Calculated properties

Formula, System, Method, Remark, Result
Ag_4 on monolayer h-BN, most stable of the structures adsorbed flat, r2SCAN+rVV10, -, "minimum Ag-Ag interatomic distance in the cluster 2.59 Å; nearest-neighbor distance to a surface B atom 3.09 Å; overall charge state of the cluster from Bader charge analysis 0.05 e; Σm_Hirshfeld over the cluster atoms (spin only) 0.0 μ_B; metal–support adhesion energy of the whole cluster, with the free cluster held in its adsorbed shape (positive if bound) 0.80 eV"
"a 5-atom Ag cluster on TiN(111), with a full layer of O in the places of the next N", lowest flat-lying form, r2SCAN+rVV10, "the flat form may be barely stable, or a saddle; an idealized termination; the flat form isn't level", "minimum Ag-Ag interatomic distance in the cluster 2.65 Å; nearest-neighbor distance to a surface O atom 2.53 Å; overall charge state of the cluster from Bader charge analysis 1.06 e; Σm_Hirshfeld over the cluster atoms (spin only) 0.0 μ_B; metal–support adhesion energy of the whole cluster, with the free cluster held in its adsorbed shape (positive if bound) 2.92 eV"